Crystal & Symmetry & Case & Method & Result \\
\hline
ZrCl₄ & P2/c, monoclinic & (001) in-plane biaxial strain of -2.4% & HSE06@PBE & theoretical bandgap 5.13 eV \\
RuPtNi₂Ge₄ & Pm, monoclinic & - & MACE-MPA-0 (machine-learned potential) & average volume per atom 15.0 Å3/atom \\